| Crystal | Symmetry | Theory | Remark | E_f [eV atom⁻¹] |
|---|---|---|---|---|
| NbZnI4 | C2/m, no. 12 | PET-OMAD-S (machine-learned potential) | doubtful: it includes the strain energy of another functional's geometry | -0.5 |